Simulation summary

Q: What does DFT-r2SCAN give for Mg15TeSe2S12 in Imm2?
A: The cell volume per atom is 18.6 A^3/atom.

Task: estimate the DFT-r2SCAN result for cesium iridium oxide (Cs2Ir5O10) in P-1.
Answer: cell volume per atom 17.2 A^3/atom